Relaxed structures from a DFT study of Na on Ga's site in GaAs (F-43m)

They can include metastable forms and reference structures, such as a clean host or a free molecule. Learned potentials proposed many of the starting structures, and made any amorphous part.

A periodic cell (As108Ga107Na, charge -2), relaxed in HSE06:
216
Lattice="0 0 -17.0037 17.0042 0 0 0 -17.0043 0" pbc="T T T"
Ga 2.823 -14.187 -16.993
Ga 16.995 -11.353 -16.993
Ga 11.353 -5.657 -16.993
Ga 8.519 -2.824 -16.993
As 12.672 -15.506 -15.674
As 15.676 -1.506 -15.682
As 1.399 -15.592 -15.588
As 7.092 -15.592 -15.588
As 4.254 -12.756 -15.592
As 15.589 -12.776 -15.587
As 9.887 -12.721 -15.589
As 1.42 -9.923 -15.592
As 7.077 -9.911 -15.595
As 12.758 -9.926 -15.588
As 4.266 -7.1 -15.596
As 9.922 -7.087 -15.592
As 15.589 -7.084 -15.59
As 1.457 -4.291 -15.59
As 7.089 -4.254 -15.592
As 12.758 -4.233 -15.588
As 4.25 -1.419 -15.59
As 9.942 -1.418 -15.587
Ga 5.672 -14.175 -14.173
Ga 11.327 -14.161 -14.227
Ga 14.174 -11.359 -14.172
Ga 2.859 -11.318 -14.17
Ga 8.486 -11.32 -14.176
Ga 0.001 -8.505 -14.173
Ga 5.672 -8.506 -14.174
Ga 11.341 -8.506 -14.173
Ga 2.858 -5.691 -14.177
Ga 8.484 -5.693 -14.17
Ga 14.173 -5.652 -14.174
Ga 0.016 -2.85 -14.231
Ga 5.671 -2.835 -14.173
Ga 2.818 -0.002 -14.174
Ga 8.525 -0.004 -14.172
Na 14.178 -0.007 -14.169
Ga 0.019 -14.157 -14.117
Ga 11.323 -2.853 -14.117
As 4.25 -15.59 -12.757
As 9.942 -15.593 -12.758
As 7.089 -12.756 -12.754
As 12.759 -12.776 -12.758
As 1.458 -12.717 -12.756
As 4.266 -9.909 -12.75
As 9.922 -9.923 -12.754
As 15.589 -9.925 -12.757
As 1.419 -7.086 -12.755
As 7.075 -7.1 -12.75
As 12.756 -7.084 -12.757
As 4.252 -4.253 -12.755
As 9.883 -4.292 -12.756
As 15.586 -4.231 -12.761
As 1.397 -1.415 -12.761
As 7.091 -1.419 -12.757
As 15.676 -15.499 -12.67
As 12.665 -1.506 -12.67
Ga 8.519 -14.187 -11.352
Ga 11.353 -11.353 -11.352
Ga 16.992 -5.655 -11.354
Ga 2.821 -2.822 -11.354
Ga 0.016 -16.949 -11.326
Ga 2.836 -14.169 -11.335
Ga 14.23 -14.157 -11.323
Ga 0.007 -11.339 -11.335
Ga 5.674 -11.341 -11.338
Ga 2.834 -8.501 -11.338
Ga 8.507 -8.508 -11.338
Ga 14.173 -8.505 -11.341
Ga 5.667 -5.668 -11.338
Ga 11.335 -5.67 -11.335
Ga 8.505 -2.841 -11.335
Ga 14.116 -2.85 -11.326
Ga 11.323 -0.059 -11.323
Ga 5.671 -0.003 -11.341
As 1.457 -15.59 -9.886
As 7.089 -15.588 -9.922
As 12.758 -15.592 -9.943
As 4.258 -12.752 -9.919
As 9.926 -12.76 -9.926
As 15.59 -12.717 -9.884
As 1.423 -9.917 -9.919
As 7.09 -9.923 -9.92
As 12.754 -9.923 -9.922
As 4.252 -7.086 -9.921
As 9.919 -7.092 -9.919
As 15.591 -7.086 -9.923
As 7.083 -4.257 -9.919
As 12.756 -4.29 -9.886
As 1.414 -4.248 -9.928
As 4.252 -1.421 -9.923
As 9.883 -1.42 -9.884
As 15.586 -1.415 -9.945
Ga 0.007 -14.169 -8.506
Ga 5.674 -14.172 -8.507
Ga 11.353 -14.187 -8.519
Ga 2.838 -11.338 -8.505
Ga 8.511 -11.345 -8.51
Ga 14.177 -11.318 -8.483
Ga 0.004 -8.501 -8.508
Ga 5.671 -8.505 -8.506
Ga 11.338 -8.508 -8.507
Ga 2.831 -5.665 -8.512
Ga 8.505 -5.671 -8.505
Ga 14.169 -5.691 -8.485
Ga 5.667 -2.838 -8.508
Ga 11.335 -2.841 -8.506
Ga 16.992 -2.822 -8.521
Ga 2.858 0.002 -8.485
Ga 8.484 -0.006 -8.483
Ga 14.173 -0.002 -8.524
As 4.266 -15.584 -7.076
As 9.922 -15.589 -7.089
As 15.589 -15.59 -7.092
As 1.423 -12.752 -7.084
As 7.09 -12.754 -7.089
As 12.755 -12.756 -7.089
As 4.255 -9.921 -7.087
As 9.92 -9.924 -7.089
As 15.596 -9.909 -7.076
As 1.422 -7.086 -7.091
As 7.087 -7.089 -7.087
As 12.751 -7.1 -7.076
As 4.252 -4.255 -7.091
As 9.919 -4.257 -7.084
As 15.591 -4.253 -7.09
As 1.419 -1.421 -7.09
As 7.075 -1.426 -7.076
As 12.757 -1.419 -7.092
Ga 2.836 -14.172 -5.668
Ga 8.508 -14.172 -5.673
Ga 14.174 -14.175 -5.67
Ga 0.004 -11.341 -5.668
Ga 5.672 -11.34 -5.671
Ga 11.339 -11.342 -5.673
Ga 2.836 -8.505 -5.671
Ga 8.506 -8.505 -5.671
Ga 14.173 -8.506 -5.671
Ga 0.004 -5.668 -5.675
Ga 5.671 -5.67 -5.671
Ga 11.338 -5.669 -5.668
Ga 2.834 -2.838 -5.675
Ga 8.507 -2.838 -5.668
Ga 14.173 -2.835 -5.671
Ga 0.001 -0.003 -5.671
Ga 5.672 -0.002 -5.671
Ga 11.341 -0.003 -5.67
As 1.42 -15.588 -4.254
As 7.077 -15.585 -4.265
As 12.758 -15.592 -4.25
As 4.253 -12.754 -4.252
As 9.92 -12.754 -4.257
As 15.592 -12.756 -4.253
As 1.422 -9.923 -4.253
As 7.088 -9.922 -4.254
As 12.751 -9.911 -4.265
As 4.255 -7.089 -4.255
As 9.92 -7.087 -4.252
As 15.596 -7.1 -4.267
As 1.423 -4.257 -4.259
As 7.09 -4.256 -4.253
As 12.754 -4.254 -4.254
As 4.266 -1.426 -4.267
As 9.922 -1.422 -4.253
As 15.589 -1.419 -4.252
Ga 14.17 -11.32 -2.857
Ga 14.177 -5.693 -2.858
Ga 2.859 -0.006 -2.858
Ga 8.486 0 -2.857
Ga 5.669 -14.172 -2.834
Ga 11.337 -14.171 -2.834
Ga 16.995 -14.187 -2.823
Ga 2.832 -11.345 -2.832
Ga 8.506 -11.34 -2.836
Ga 0.004 -8.508 -2.835
Ga 5.672 -8.506 -2.836
Ga 11.339 -8.503 -2.834
Ga 2.838 -5.671 -2.838
Ga 8.511 -5.666 -2.832
Ga 0.007 -2.841 -2.837
Ga 5.674 -2.838 -2.835
Ga 11.353 -2.824 -2.823
Ga 14.174 -0.004 -2.817
As 9.887 -15.592 -1.455
As 12.758 -12.721 -1.455
As 15.59 -4.292 -1.459
As 1.458 -1.42 -1.459
As 4.254 -15.589 -1.42
As 15.589 -15.593 -1.4
As 1.416 -12.76 -1.416
As 7.086 -12.754 -1.422
As 4.253 -9.924 -1.422
As 9.92 -9.92 -1.422
As 15.592 -9.923 -1.421
As 1.423 -7.092 -1.424
As 7.09 -7.087 -1.422
As 12.755 -7.087 -1.42
As 4.258 -4.257 -1.424
As 9.926 -4.25 -1.416
As 7.089 -1.422 -1.421
As 12.759 -1.418 -1.4
Ga 11.327 -16.953 -0.015
Ga 8.508 -14.171 -0.005
Ga 14.12 -14.161 -0.015
Ga 5.669 -11.342 -0.004
Ga 11.337 -11.342 -0.005
Ga 2.836 -8.508 -0.004
Ga 8.508 -8.503 -0.004
Ga 14.174 -8.506 -0.001
Ga 0.007 -5.67 -0.007
Ga 5.674 -5.669 -0.004
Ga 14.23 -2.853 -0.019
Ga 2.836 -2.841 -0.007
Ga 0.02 -0.059 -0.019
Ga 5.672 -0.003 -0.001
